First-principles data

Q: What does r2SCAN+rVV10 give for ordered TlI₀.₂₅Br₀.₇₅ (Cmmm, #65)?
A: The effective mass of electrons along the crystallographic b axis is 0.32 m0, the electron mass parallel to the c-axis is 0.34 m0 and the effective mass of electrons along the crystallographic a axis is 0.34 m0.